Co₃Ni₂Si₁₀ (C2/m, monoclinic) by PET-OMat-S (machine-learned potential) -> GH 52.76 GPa, Young's modulus (Voigt–Reuss–Hill average) 141.9 GPa
FeBi₂O₄ (P4/ncc, tetragonal) by PBE+U -> cell volume per atom 16.4 Å³/atom